When the 193Ir Mössbauer spectrum of Sc4IrPt3 in Pmmm is calculated with r2SCAN, the quadrupole splitting (Ir) is -1.01 mm/s, the field gradient Vzz (Ir) is -6.33 ×10²¹ V/m² and the field gradient's asymmetry (Ir) is 0.45.
When Mn3Cr3Se8 in R-3m, rhombohedral is calculated with r²SCAN + spin-orbit coupling, the magnetic anisotropy constant is 0.50 MJ/m³, the magnetic anisotropy energy is 0.16 meV per magnetic atom, the magnetic anisotropy field is 1.4 T, the magnetic hardness parameter is 0.91 and the bound on the energy product is 153 kJ/m³.
When TiNi6Ga in P4/mmm, tetragonal is calculated with r²SCAN + spin-orbit coupling, the magnetic anisotropy constant is -0.036 MJ/m³ and the magnetic anisotropy energy is -0.0040 meV per magnetic atom.
We ran r²SCAN+U on MgNiAu2O6 in C2/c, monoclinic and found that its field gradient Vzz (Au) is 5.08 ×10²¹ V/m², its field gradient's asymmetry (Au) is 0.85, its quadrupole coupling size (Au) is 67.2 MHz and its highest NQR line (Au) is 37.4 MHz.
When Ca5Sb2As in Pnma, orthorhombic is calculated with r²SCAN+rVV10, the formation energy is -1.27 eV/atom.
We ran r2SCAN on CsTlIrF6 in P312 and found that its mean Bader basin volume (Cs) is 38.8 Å³, its mean Bader basin volume (Tl) is 32.1 Å³, its mean Bader basin volume (Ir) is 12.4 Å³ and its mean Bader basin volume (F) is 16.9 Å³.
We ran HSE06 + spin-orbit coupling on hole carriers in Sr2CaTe3 in P-3m1, trigonal and found that its Seebeck coefficient at 600 K (doping 1e+18 per cm³) is 545 μV/K, its Seebeck coefficient at 600 K (doping 1e+19 per cm³) is 348 μV/K, its Seebeck coefficient at 600 K (doping 1e+20 per cm³) is 165 μV/K and its Seebeck coefficient at 600 K (doping 1e+21 per cm³) is 45 μV/K.
We ran r²SCAN with HSE06 band edges on La_Ba in BaMoO3(SeO3) in P2_1/c, monoclinic (in the growth limit that most favours this defect) (remark: further charges may be stable) and found that its formation energy with Fermi level at valence band top (charge +1) is -1.27 eV and its formation energy with Fermi level at valence band top (charge 0) is 2.06 eV.